Computed values

In2SSe2 [C2/m, monoclinic], free-standing 2D crystal, N = 2 layers by r²SCAN+rVV10 → conduction-band effective mass 0.18 m_0
Rh4BiP3S4 [R3, rhombohedral] by r2SCAN (remark: doubtful) → conduction-band effective mass 1.64 m_0
spinel magnesium orthogermanate by HSE06 → conduction-band effective mass 0.34 m_0
Cu2SnCl6 [R-3, rhombohedral] by r²SCAN+D3(BJ) → conduction-band effective mass 0.45 m_0
Sb2GeO5 [Cmc21, orthorhombic] by r2SCAN → conduction-band effective mass 0.86 m_0
Ga4Se3S [C2/m], sheet, 2 layers by HISS+SOC (remark: doubtful) → conduction-band effective mass 0.36 m_0
Cs2AuCuSe2 [C2/m, monoclinic] by SG4 → conduction-band effective mass 0.41 m_0
AlIn3Ga6P10 [P1] by PBEsol → conduction-band effective mass 0.11 m_0